DFT results

- PtNiGeSi (Pmn21): DFT (PBEsol) longest Ge bond length in the first coordination shell 2.823 Å
- ordered Sn0.4Ge0.6Te (Cm), +0.8% isotropic strain within the (001) plane: DFT (PBE) longest Ge bond length in the first coordination shell 3.374 Å, out-of-plane strain normal to (001) -0.724 %
- MgGeO3 (C2/m), -1.5% isotropic strain within the (001) plane: DFT (PBEsol) longest Ge bond length in the first coordination shell 1.731 Å, out-of-plane strain normal to (001) 1.352 %
- CoNi3Ge2Si2 (Pm), -1.5% isotropic strain within the (001) plane: DFT (PBE) longest Ge bond length in the first coordination shell 2.679 Å, out-of-plane strain normal to (001) 1.493 %